Simulation summary

Crystal & System & Method & Remark & Result \\
\hline
reaction Ti(cyclo[CCHCHCHCH])(N(CH3)2)3* → Ti(N(CH3)2)3* + cyclo[CCHCHCHCH]* on Al-terminated γ-TiAl(110) & - & r2SCAN+rVV10//rev-vdW-DF2 & this method puts whole depositions too far uphill; the slab's lower magnetic state isn't used & reaction energy E_rxn, non-interacting separate adsorbates -0.64 eV \\
the reaction CCC* → C2* + C* on Ru(10-15) & - & r2SCAN+rVV10//rev-vdW-DF2 & not checked against measurements & reaction energy E_rxn, non-interacting separate adsorbates -1.08 eV \\
methylated amorphous SiO2 (a model of SiOCH), with 2.8 Si-CH3 and 1.4 OH per nm² & reaction O-[C3H9Si]* + Ru(EtCp)2 → O-Ru(EtCp)* + [C3H9Si]EtCp (Ru(EtCp)2 = bis(ethylcyclopentadienyl)ruthenium) at a full inhibitor layer of (dimethylamino)trimethylsilane (bound by SiMe3(NMe2) + H* → SiC3H9* + C2H7N; 0.7 per nm²), 1.45 nm² cell & rev-vdW-DF2//r2SCAN+rVV10 & not checked against measurements; one patch of a glass that a learned potential made; the slab may have a lower form & reaction energy from the separated reactants to the adsorbed products 2.37 eV; net reaction energy with reactants and products at infinite separation 3.40 eV \\
amorphous hydrogenated silicon carbide (a-SiC:H) containing 42 at.% hydrogen (Si₄₀C₄₄H₆₀ model) & reaction Si-CH3 + H2O → Si-OH + CH4 of one molecule with one Si-CH3 bond, at one 1.88 Å bond picked for a low transition state, with the attacked Si bonded to 2 C and 2 Si, and the leaving C to 3 H and 1 Si at angles of 108°, 109° and 114° to the bond & r2SCAN+rVV10 & this method missed its lab check on reaction energies; the glass is a bond-switching model & ΔE_r (free gas + empty glass → reacted glass + free gaseous byproduct, < 0 if favorable) -1.28 eV \\
dissociation of adsorbed CH₃NC into adsorbed CH₂NC and H on Mo(110) & - & r2SCAN+rVV10//rev-vdW-DF2 & not checked against measurements & reaction energy E_rxn, non-interacting separate adsorbates -0.03 eV \\
reaction H2* → 2 H* on Al-terminated RuAl(100) precovered with 7.4 Al per nm² & A = 1.07 nm² & r2SCAN+rVV10//rev-vdW-DF2 & not checked against measurements; a stray imaginary mode, so a lower structure may lie near & reaction energy E_rxn, non-interacting separate adsorbates 0.11 eV \\
the reaction SiHN(C(CH3)(NCH3))(CH3)* → SiN(C(CH3)(NCH3))(CH3)* + H* on Si-terminated NiSi2(111) & - & optB88-vdW//rev-vdW-DF2 & not checked against measurements & reaction energy E_rxn, non-interacting separate adsorbates 0.06 eV \\
a-HfO₂ with a surface OH coverage of 6.7 per nm² & reaction O-H* + HfCp2Me2 → O-Hf(C5H5)Me2* + CpH (HfCp2Me2 = bis(cyclopentadienyl)dimethylhafnium) at a full inhibitor layer of bis(dimethylamino)dimethylsilane (bound by SiMe2(NMe2)2 + H* → SiC4H12N* + C2H7N; 1.7 per nm²), less one molecule per cell,, supercell area of 1.19 nm² & optB88-vdW//r2SCAN+rVV10 & not checked against measurements; includes a rearrangement of the surface; one patch of a glass that a learned potential made & reaction energy from the separated reactants to the adsorbed products -1.16 eV \\
clean W(110) & reaction Mo(NtBu)2(NMe2)2 → Mo(NtBu)2(NMe2)* + NMe2* (Mo(NtBu)2(NMe2)2 = bis(tert-butylimido)bis(dimethylamido)molybdenum) at a full inhibitor layer of 3-hexyne (bound by hexyne → C6H9* + ½ H2; 3.4 per nm²), less one molecule per cell,, supercell area of 1.48 nm² & optB88-vdW//r2SCAN+rVV10 & not checked against measurements; a product has no bond to the surface, and might desorb; other bonds change too; the inhibitors move aside, over an unknown barrier & reaction energy from the separated reactants to the adsorbed products -0.13 eV \\
dissociation of adsorbed CH₃CH₂CH₂ into adsorbed CH₃CH₂CH and H on Rh(211) & - & rev-vdW-DF2 & not checked against measurements & reaction energy E_rxn, non-interacting separate adsorbates -0.20 eV \\
clean Si(001) 2×1 & reaction H2O(g) → OH* + H* (dissociative adsorption) at neighbouring atoms of two dimers in one row (bare Si and bare Si), surface supercell of 2.36 nm² & RPBE//r2SCAN+rVV10 & not checked against measurements; the path was followed in a higher electronic state & energy change on going from the separated reactants to the product -1.81 eV \\
surface reaction Al(CH₃)(ads) + H(ads) → Al(ads) + CH₄(ads) on Al/Sc-terminated Al₃Sc(111) & - & optB88-vdW//rev-vdW-DF2 & this method puts whole depositions too far uphill & reaction energy E_rxn, non-interacting separate adsorbates 0.24 eV \\
amorphous Si₃N₄ with surface densities of 4.3 NH₂ and 4.3 NH per nm² & reaction N-H* + MoO2Br2 → N-MoO2Br* + HBr at a full inhibitor layer of acetylacetone (enol) (bound by Hacac + NH2* → C5H7O2* + NH3; 3.4 per nm²), less one molecule per cell,, supercell area of 1.16 nm² & optB88-vdW//r2SCAN+rVV10 & not checked against measurements; its edge-sharing tetrahedra may be unusually reactive; one patch of a glass that a learned potential made; the slab has a lower form & net reaction energy with reactants and products at infinite separation 0.50 eV \\
MoH(ads) + H(ads) → Mo(ads) + H₂(ads) on Si-terminated Mo₅Si₃(110) & - & RPBE//rev-vdW-DF2 & this method puts whole depositions too far uphill & reaction energy E_rxn, non-interacting separate adsorbates 0.90 eV \\
Cu2O(100) with 5.6 bridging OH per nm² (a model of copper's native oxide) & reaction [C2H3O2]* + Hf(NMe2)4 → NMe2* + [C2H3O2]Hf(NMe2)3* (Hf(NMe2)4 = tetrakis(dimethylamido)hafnium) at a full inhibitor layer of acetic acid (bound by AcOH + OH* → C2H3O2* + H2O; 5.6 per nm²), 1.43 nm² cell & HSE06-D3(BJ)//r2SCAN+rVV10 & not checked against measurements; in the adsorbed product the ligand only bridges to the surface & reaction energy from the separated reactants to the adsorbed products 0.19 eV \\
CH₃N(CH₂)CH₂CHN(CH₂)CH₃* → CH₃NCH₂CHN(CH₂)CH₃* + CH₂* on Co/Si-terminated CoSi(100) & - & RPBE//rev-vdW-DF2 & not checked against measurements & reaction energy E_rxn, non-interacting separate adsorbates -0.34 eV \\